Computed values

Q: What does r²SCAN give for the ScNiB3 (010) surface (space group Cmcm, orthorhombic) (remark: on (010), with the saddle 0.47 eV below the gas)?
A: The energy barrier for dissociating gaseous H2S on the surface (r²SCAN) is 0.00 eV.

Task: estimate the r²SCAN result for the (100) surface of NiIrSn3 (space group Pnma) (remark: on (100), S next to Sn, H to Ir).
Answer: energy barrier for dissociating gaseous H2S on the surface (r²SCAN) 0.12 eV, dissociation barrier of adsorbed H2S (r2SCAN) 0.30 eV, r2SCAN transition-state energy for H2S dissociation 0.12 eV and energy of dissociatively adsorbed H2S with adjacent fragments, using the r²SCAN functional -0.86 eV

Task: estimate the r²SCAN result for the (110) surface of NiCuP6 (space group Pn-3) (remark: on the first side of (110), with the saddle 0.42 eV below the gas).
Answer: energy barrier for dissociating gaseous H2S on the surface (r²SCAN) 0.00 eV

Q: What does r²SCAN give for the MnPd5Cd4 (001) surface (space group P2/m, monoclinic) (remark: on the second side of (001), with the saddle 0.03 eV below the gas)?
A: The energy barrier for dissociating gaseous H2S on the surface (r²SCAN) is 0.00 eV.

Task: estimate the r²SCAN result for the Pt3PbSb2 (010) surface (space group Cmcm, orthorhombic) (remark: on (010), nearest to Pt).
Answer: energy barrier for dissociating gaseous H2S on the surface (r²SCAN) 0.33 eV, dissociation barrier of adsorbed H2S (r2SCAN) 0.47 eV and r2SCAN transition-state energy for H2S dissociation 0.33 eV

Task: estimate the r²SCAN result for the NiIrSn (11-20) surface (space group P63/mmc, hexagonal) (remark: on (11−20), with the saddle 0.51 eV below the gas).
Answer: energy barrier for dissociating gaseous H2S on the surface (r²SCAN) 0.00 eV

Q: What does the study of a molecule's splitting in DFT (r2SCAN, on a path from the gas that only a learned potential relaxed) give for the Cu3Au-type Pt3Pb (111) surface (remark: on (111))?
A: The energy barrier for dissociating gaseous H2S on the surface (r²SCAN) is 0.00 eV.

Q: What does r²SCAN give for the Pd30Rh6Te23 (001) surface (space group P1, triclinic) (remark: on the Pd3RhTe4 side of (001), with the saddle 0.40 eV below the gas)?
A: The energy barrier for dissociating gaseous H2S on the surface (r²SCAN) is 0.00 eV.

Task: estimate the r²SCAN result for the RhPd2As6 (001) surface (space group Pbca, orthorhombic) (remark: on (001), with the saddle 0.10 eV below the gas).
Answer: energy barrier for dissociating gaseous H2S on the surface (r²SCAN) 0.00 eV